First-principles data

1. BiPbKTeO₆ (P2₁): DFT (r2SCAN) bulk modulus 76 GPa
2. Ho3Pt2 (P4/mbm), (101) surface: DFT (r2SCAN) surface energy 1.3 J/m2
3. GaRh₄NbMg₄ (Cmmm): DFT (r2SCAN) density 6.96 g/cm³, energy above competing phases 22 meV/atom, cohesive energy 4.35 eV/atom, states at Fermi level 0.33 per eV per atom
4. Ga2TeSe (P63mc), (11-20) surface: r²SCAN+rVV10 surface energy 0.7 J/m2
5. TcCdAg₂₃Sb₇O₃₂ (C2): DFT (r2SCAN) (remark: the magnetic order is undecided) net magnetic moment 0.0 μB/atom
6. HfCsTe₂(112̄0) surface (R3̄m): r²SCAN+rVV10 surface energy 0.3 J/m2
7. ScHfN2 (P4/nmm), (001) surface, slab: large: RPBE adsorption energy of CO by RPBE -0.52 eV
8. AlFe₄Si₃ (P4/mmm): DFT (r2SCAN) shear modulus 160 GPa, Young's modulus 396 GPa
9. YNaCs₂H₆ (Fm3̄m): PBE0 calculated least direct gap 4.72 eV, calculated band gap with spin-orbit coupling 4.65 eV, density 3.22 g/cm³, energy above competing phases 68 meV/atom
10. YMn3O5 (P63/mmc): DFT (r2SCAN) bulk modulus 146 GPa
11. In₄CdAs₄Te (P3̄m1): r²SCAN+rVV10 formation energy -0.3 eV/atom
12. NiBi₂O₆ (P4₂/mnm): hybrid DFT (HSE06) largest atomic moment 1.72 μB, magnetisation 0.00 T, lead of parallel spins over the best other order -8 meV per magnetic atom
13. Zn₃MgSrSe₅ (P2₁3): hybrid DFT (HSE06) calculated band gap 2.7 eV
14. SiTeS (Cc): DFT (r2SCAN) electronic permittivity by r2SCAN 6.57
15. TiSiAs (P4/nmm): DFT (r2SCAN) formation energy -0.7 eV/atom
16. Co23B6 (Fm-3m), (111) surface: DFT (r2SCAN) adsorption energy of H by r2SCAN -0.57 eV, adsorption energy of S by r2SCAN -2.41 eV, adsorption energy of H less that of S by r2SCAN 1.83 eV